r2SCAN+rVV10 gives a surface Ir atom (bonded to 9 Ir, and to Cl and Mo of the adsorbate; 0.1 Å above the adsorbate-free surface's top heavy atom) beside intact adsorbed MoO2Cl2 on clean (111) surface of iridium (adsorbate coverage of 0.98 per nm²) (remark: partly dissociated, with a bond stretched by over 18%; at best metastable, as a reacted form is lower) a lower end of the Ir–Ir bond-length range of 2.68 Å, a maximum Ir–Ir bond length of 2.86 Å, an Ir(surface)-Cl(adsorbate) bond distance of 2.44 Å and an Ir(surface)-Mo(adsorbate) bond distance of 3.03 Å.